crystal & symmetry & system & method & remark & ¹³C Fermi contact term a [MHz] & b(¹³C) (where A∥ = a + 2b) [MHz] \\
\hline
4H-SiC & P63mc & Al on Si's site, 4H polytype, charge 0, spin 1/2, on the hexagonal site of Si, about C1 symmetry, nucleus: C with 4 Si at 1.89 to 1.90 Å, 6.07 Å from the atom with the most spin & PBEsol on HSE06 geometries & the cell is far too small for this state; sensitive to the k-mesh; rough, as it's sensitive to the k-mesh & 1.95 & 3.74 \\
carbon & No. 227 & defect pair of a C vacancy and interstitial H, charge 0, spin 3/2, about C3v symmetry, nucleus: C with 4 C at 1.49 to 1.55 Å, 1.49 Å from the atom with the most spin, mean of 6 alike & r2SCAN on HSE06 geometries & a state with opposed spins is lower; not HSE06's ground state; in a test radical the isotropic part was over 25% off the all-electron value & -7.09 & 0.81 \\